{"compound": "InCu2Sc", "space_group": "P6_3/mmc", "method": "r²SCAN", "plasma frequency [eV]": 2.78, "root mean square (RMS) electron velocity on the Fermi surface [×10⁵ m/s]": 3.73, "ρ·λ [×10⁻¹⁶ Ω m²]": 25.2, "ħω_p,min [eV]": 2.76, "maximum plasma frequency [eV]": 2.82, "product of resistivity and electron mean free path along the most favourable axis [×10⁻¹⁶ Ω m²]": 24.7}
{"compound": "Cd2Re2O7", "space_group": "Fd-3m", "method": "r²SCAN", "maximum spin moment within an atomic sphere [μ_B]": 0.90, "relative energy of the lowest-lying non-altermagnetic spin structure (lowest altermagnet taken as zero) [meV per magnetic atom]": -86}